{"formula": "amorphous Ti35Al15N50 with one Ti atom replaced by Y", "case": "avg. over sites", "xc": "PBEsol on r2SCAN geometries", "remark": "not checked against measurements; a learned potential made the glass; other atoms move most in some hops; some hops end in hardly any well; only 2 sites gave a value; sites were chosen for an easy hop of the host's atom", "barrier to hop into a neighbouring Ti vacancy [eV]": 0.38}
{"formula": "gaseous tBuCHO", "case": "name: 2,2-dimethylpropanal", "xc": "G0W0@ωB97X-D3(BJ)//ωB97X-D3(BJ)", "remark": "not checked against measurements", "binding energy of occupied level 12 (counted from the highest, with levels of like energy grouped) [eV]": 21.1, "binding energy of occupied level 13 (counted from the highest, with levels of like energy grouped) [eV]": 22.8, "binding energy of occupied level 14 (counted from the highest, with levels of like energy grouped) [eV]": 26.2, "binding energy of occupied level 15 (counted from the highest, with levels of like energy grouped) [eV]": 32.3}
{"formula": "clean TiN(100) after replacing N with 3 Cl at 2.8 nm⁻²", "case": "recoil ejection of Cl from the surface, Cl atom 1.02 Å below the topmost atom, with 3 Cl-Ti bonds to the surface, 5.088 eV recoil along the outward surface normal, 0.71 nm² cell, 0 K, single trajectory", "xc": "r2SCAN molecular dynamics", "remark": "the fragment may still share charge with the slab where its flight was stopped", "greatest force pulling the Cl back [eV/Å]": 1.98, "rise of the Cl at the greatest force [Å]": 0.78, "angle of its flight from the normal (as the Cl comes clear) [degrees]": 15, "kinetic energy of its lateral motion (as the Cl comes clear) [eV]": 0.07, "kinetic energy of the slab (as the Cl comes clear) [eV]": 0.14, "largest displacement in the slab (as the Cl comes clear) [Å]": 0.18}
{"formula": "a-SiO2 surface with an areal OH density of 4.1 × 10¹⁴ cm⁻²", "case": "reaction O-H* + O-SnMe3* → (O)2SnMe2* + CH4 (later ligand exchange; following O-H* + SnMe4 → O-SnMe3* + CH4; the grafted Sn is bonded to one O of the surface), simulation box cross-sectional area: 1.45 nm2", "xc": "transition-state theory on HSE06-D3(BJ)//r2SCAN+rVV10", "remark": "r2SCAN+rVV10 missed its lab check on barriers; may be largely strain; one patch of a glass that a learned potential made", "log10 of the rate constant of crossing the barrier in s⁻¹ (100 °C)": -7.8, "log10 of the rate constant of crossing the barrier in s⁻¹ (200 °C)": -3.8, "log10 of the rate constant of crossing the barrier in s⁻¹ (300 °C)": -1.2, "log10 of the rate constant of crossing the barrier in s⁻¹ (400 °C)": 0.6}
{"formula": "elementary step HF* → F* + H* on the Al-terminated Al3Ti(110) surface bearing 15.0 pre-adsorbed F per nm²", "case": "slab area 1.4 × 10⁻¹⁴ cm² per cell", "xc": "harmonic transition-state theory on RPBE//rev-vdW-DF2", "remark": "the surface itself rearranges; the layer rearranges into a lower form than its reference; the layer has a lower arrangement that the search missed; the barrier may be too high, as the path starts above the reactants' lowest state; counts from the reactant's rearranged layer; the top may be too high, as its layer is in a higher form than the reactant's; may include a further rebuilding of the surface; a lower path, on which other bonds change too, may exist; the saddle is mainly another motion than the bond's breaking", "log10 of the forward rate constant in s⁻¹ (200 °C)": -9.7, "log10 of the forward rate constant in s⁻¹ (300 °C)": -6.0, "log10 of the forward rate constant in s⁻¹ (400 °C)": -3.5}
{"formula": "hydroxylated (0001) surface of wurtzite ZnO with 5.6 bridging OH groups per nm²", "case": "surface O atom (bonded to H and Zn, and to Sn of the adsorbate; donating an H bond to O; 0.6 Å above the adsorbate-free surface's top heavy atom) beside the adsorbed product of the step O-H* + SnMe(NMe2)3 → O-SnMe(NMe2)2* + HNMe2, θ = 0.92 nm⁻²", "xc": "r2SCAN+rVV10", "remark": "the slab has an unscreened polarization field; the product may have lower forms", "bond length O-H [Å]": 0.97, "bond length O-Zn [Å]": 2.01, "bond length O-Sn (to the adsorbate) [Å]": 2.14, "hydrogen-bond length from H to its acceptor (donated to O) [Å]": 2.00}
{"formula": "fluorinated monoclinic HfO2(-111) surface (18.3 F/nm²)", "case": "surface F atom (bonded to 2 Hf; 2.6 Å below the adsorbate-free surface's top heavy atom; one of 3 alike) beside intact adsorbed Sn(NMe2)4, θ = 0.76 nm⁻²", "xc": "r2SCAN+rVV10", "remark": "the surface is metastable, as it has a lower form; a bond of the surface opens", "shortest bond length F-Hf [Å]": 2.09, "longest bond length F-Hf [Å]": 2.16}
{"formula": "Cu", "sg": "Fm-3m", "case": "solute Au on the (111) surface, unreconstructed, with the A step (close-packed, with a square microfacet), on the vicinal (557) surface with terraces 12.4 Å wide, one Au per 7.6 Å of step, with Au as an adatom on the terrace, in an hcp hollow", "xc": "DFT (PBEsol)", "height above the unrelaxed terrace [Å]": 1.97, "shortest Au-Cu distance [Å]": 2.49}
{"formula": "surface-hydroxylated m-ZrO2(-111) (4.5 OH_br/nm²)", "case": "surface O atom (bonded to H and Zr, and to Si of the adsorbate; 0.1 Å above the adsorbate-free surface's top heavy atom) beside intact adsorbed SiH2I2, θ = 0.75 nm⁻²", "xc": "r2SCAN ΔSCF on r2SCAN+rVV10 geometries", "remark": "its lab check passed, but had no case like this; at best metastable, as a reacted form is lower; a bond of the surface opens", "core-level O 1s binding energy (from the vacuum level of the adsorbate-free surface, calibrated to one measured line) [eV]": 536.85, "core-level O 1s binding-energy shift (relative to the substrate's own line) [eV]": 2.19, "initial-state part of the O 1s shift (relative to the substrate's own line) [eV]": 1.06, "final-state (screening) part of the O 1s shift (relative to the substrate's own line) [eV]": 1.13}
{"formula": "HfC", "sg": "Fm-3m", "case": "in tension along [111], other stresses relaxed", "xc": "r2SCAN meta-GGA", "remark": "past the first instability in r2SCAN", "strain energy (at 17.5% tensile strain) [meV/atom]": 480.0, "strain energy (at 20% tensile strain) [meV/atom]": 608.9, "strain energy (at 22.5% tensile strain) [meV/atom]": 746.6, "strain energy (at 25% tensile strain) [meV/atom]": 891.0, "strain energy (at 27.5% tensile strain) [meV/atom]": 1040.7, "strain energy (at 30% tensile strain) [meV/atom]": 1194.0}
{"formula": "Si–H oxidation in SiH(SiH3)2–H (Si model cluster) by HO2⁻(aq)", "case": "multistep oxidation in 1 M etchant with 6 extra explicit solvent waters", "xc": "PBE0-D3(BJ)/SMD//B3LYP-D4", "remark": "this method missed its lab check", "Gibbs energy of the reactant complex relative to the separated reactants (25 °C) [kJ/mol]": 23.8, "Gibbs energy of the first transition state relative to the separated reactants (Si-O forms, 25 °C) [kJ/mol]": 47.5, "Gibbs energy of the intermediate relative to the separated reactants (adduct, 25 °C) [kJ/mol]": 33.6, "Gibbs energy of the second transition state relative to the separated reactants (H-O forms, Si-H breaks and O-O breaks, 25 °C) [kJ/mol]": 77.4, "Gibbs energy of the product complex relative to the separated reactants (25 °C) [kJ/mol]": -402.4}
{"formula": "the reaction MoO2I* → MoOI* + O* on Mo(111)", "xc": "RPBE//rev-vdW-DF2", "remark": "a pose with a barely broken bond is lower", "activation barrier from the adsorbed reactant [eV]": 0.51}